CuGaV$_2$ in P4/mmm / revTPSS / formation energy: -0.18 eV/atom
Sn2TeSe2S4 in C2 / HSE06+D3(BJ) / formation energy: -0.35 eV/atom
monoclinic MoNbTaP3 in Cm, no. 8 / MS-PBEl (remark: doubtful: it includes the strain energy of another functional's geometry) / formation energy: -0.81 eV/atom
PSeTi in Immm / PET-OMat-S (machine-learned potential) / formation energy: -0.89 eV/atom
AlBiCdTe in R3m / mBEEF / formation energy: -0.29 eV/atom
Ta4Te5Se3 in Cm / r²SCAN+D3(BJ) / formation energy: -0.57 eV/atom
In$_6$STe$_5$ in Cm / LDA (remark: doubtful: it includes the strain energy of another functional's geometry) / formation energy: -0.31 eV/atom
cubic antiperovskite Ba$_3$OSn / SevenNet-0 (machine-learned potential) / formation energy: -1.46 eV/atom
I$_2$K$_3$N$_4$Na in Cm / BEEF-vdW (remark: doubtful: it includes the strain energy of another functional's geometry) / formation energy: -0.68 eV/atom
Ag$_2$AlLa$_2$Si in P3m1 / r²SCAN+SOC (remark: doubtful: it includes the strain energy of another functional's geometry) / formation energy: -0.48 eV/atom
Ag$_2$Cl$_6$Ti in R-3 / GGA-PBEsol / formation energy: -1.10 eV/atom
Cd$_4$PbSe$_3$Te$_2$ in Cm / GGA-PBEsol / formation energy: -0.42 eV/atom